r²SCAN on HSE06 geometries gives the Pd_{Ga} defect in gallium(III) nitride (charge state -1, S = 1, approximately Cs symmetry) a combined contribution of all gallium atoms to the net spin magnetisation of 0.05 electrons, a combined contribution of all nitrogen atoms to the net spin magnetisation of 0.82 electrons and a combined contribution of all palladium atoms to the net spin magnetisation of 1.13 electrons.
PBEsol on HSE06 geometries gives the Mg_{Ga}–Ga_{i} pair in monoclinic gallia (defect charge +1, S = 1/2, Ga position (6 × O, d_avg = 2.00 Å), ~C1 point symmetry) (remark: this charge is never the stable one) a combined contribution of all gallium atoms to the net spin magnetisation of 0.46 electrons, a combined contribution of all magnesium atoms to the net spin magnetisation of 0.00 electrons and a combined contribution of all oxygen atoms to the net spin magnetisation of 0.54 electrons.